Crystal, System, Theory, Remark, Net p spin on the atom (in its PAW sphere) [electrons]
monoclinic HfO2, "In(Hf)–Zr(Hf) complex, charge 0, spin 1/2, about C1 symmetry, nucleus: O with 2 Hf at 2.03 to 2.08 Å and 1 In at 2.09 Å, 2.72 Å from the atom with the most spin", HSE, -, 0.027
monoclinic ZrO2, "Ti(Zr)–O(i) complex, charge -1, spin 1/2, about C1 symmetry, nucleus: O with 1 O at 2.04 Å and 3 Zr at 2.09 to 2.22 Å, 2.04 Å from the atom with the most spin", HSE, this charge is never the stable one, 0.342